{"compound": "Cs₂RuF₂I₃Br", "space_group": "Fmm2", "method": "GGA-PBEsol", "largest single-site spin moment (m_max) [μ_B]": 1.522}
{"compound": "Sn6CGe5", "space_group": "P1", "system": "In substituting for Sn (site 6 of 6), 1 in 12", "method": "GGA-PBEsol", "density of electronic states g(E) within roughly 0.4 eV on either side of the Fermi level [states/eV per atom]": 0.187}
{"compound": "Hf₄Ru₃Ir", "system": "(100) surface slab, ~11 Å thick ({110} of the parent cubic lattice), outermost Ru replaced by Co", "method": "GGA-PBEsol", "workfunction [eV]": 4.20}
{"compound": "Rb3As2", "space_group": "C2/c", "system": "(110) surface, 12.6 Å film", "method": "MACE-MPA-0 (machine-learned potential)", "specific surface energy [J/m2]": 0.18}
{"compound": "Sc6SnPbS", "space_group": "P3m1", "method": "HSE", "density of electronic states g(E) within roughly 0.4 eV on either side of the Fermi level [states/eV per atom]": 0.721}
{"compound": "Ga₇AlN₅As₃", "space_group": "Cm", "method": "HISS", "density of electronic states g(E) within roughly 0.4 eV on either side of the Fermi level [states/eV per atom]": 0.045}
{"compound": "Bi₂S₂Te", "space_group": "R3̄m", "system": "2D slab, number of layers: 3", "method": "PBEsol+D3(BJ)", "conduction band minimum below the vacuum level [eV]": 4.90}
{"compound": "Cu₂PdSiTe₄", "space_group": "I4̄2m", "system": "neutral antisite copper on the silicon sublattice, 32-atom supercell, referenced to the pure elements", "method": "GGA-PBEsol", "defect formation enthalpy ΔHf [eV]": 0.42}
{"compound": "CoNi₃Cu₂ (0001)", "space_group": "P3̄m1", "system": "t_film = 18.2 Å", "method": "PET-OMat-S (machine-learned potential)", "specific surface energy [J/m2]": 2.12}
{"compound": "Cs₂PdAuO₄", "space_group": "Amm2", "method": "r²SCAN", "density of electronic states g(E) within roughly 0.2 eV on either side of the Fermi level [states/eV per atom]": 0.725}
{"compound": "In2Ga2STe5", "space_group": "Cm", "system": "(010) surface, 4.2 Å film", "method": "optPBE-vdW", "IP [eV]": 5.69}
{"compound": "Au3Ag2In", "space_group": "P-6m2", "system": "neutral In vacancy, 24-atom cell", "method": "HSE", "remark": "doubtful", "density of electronic states g(E) within roughly 0.4 eV on either side of the Fermi level [states/eV per atom]": 0.282}